Computed values

[r2SCAN+rVV10] clean Ru(0001), surface Ru atom (bonded to 9 Ru, and to Cl of the adsorbate; level with the adsorbate-free surface's top heavy atom; one of 4 alike) beside intact adsorbed HfCp2Cl2, coverage 0.99 per nm² (remark: at best metastable, as a reacted form is lower): minimum bond distance r_min(Ru–Ru) = 2.58 Å, maximum Ru–Ru bond length = 2.73 Å, Ru–Cl(ads) bond length = 2.51 Å